Calculated properties

compound	space group	system	method	hole effective mass (harmonic mean over directions) [m₀]
hexagonal ScN (scandium nitride)	P6_3/mmc, #194	ε_biax = +1.5% in the (0001) plane	GLLB-SC	0.387
collinsite (Ca2MgH4P2O10)	-	-	vdW-DF-C09	2.886